HgCu4P2 [P42/mnm]
functional: a learned potential, quasi-harmonic to first order, on a structure that the potential relaxed and DFT didn't
mean linear thermal expansion at 300 K by a learned potential: 15.0 10⁻⁶/K
mean Grüneisen parameter at 300 K by a learned potential: 1.80
thermal pressure coefficient at 300 K by a learned potential: 4.84 MPa/K
thermal expansion along a at 300 K by a learned potential: 11.1 10⁻⁶/K
thermal expansion along b at 300 K by a learned potential: 11.1 10⁻⁶/K
thermal expansion along c at 300 K by a learned potential: 22.8 10⁻⁶/K

TiMnAs [Pnma]
functional: r2SCAN
density: 6.74 g/cm³
energy above competing phases: -54 meV/atom
cohesive energy: 4.35 eV/atom
states at Fermi level: 0.26 per eV per atom

Ti3NH4 [R-3m]
functional: r2SCAN
density: 4.38 g/cm³
energy above competing phases: -5 meV/atom
cohesive energy: 4.44 eV/atom
states at Fermi level: 0.39 per eV per atom

LiBi2SbO6 [P21/c]
functional: DD-r2SCANH with spin-orbit coupling
calculated band gap: 4.20 eV

InTlSe2 [R-3m]
functional: r2SCAN+rVV10
formation energy: -0.65 eV per atom

In2MgSe4 [Imma]
functional: r2SCAN+rVV10
formation energy: -0.91 eV per atom

Hg5ZrMg3 [I4mm]
functional: PBEsol, at 300 K with vibrations
volume at 300 K with vibrations by PBEsol: 20.84 Å³ per atom

CdPo [F-43m]
functional: r2SCAN
calculated band gap: 0.00 eV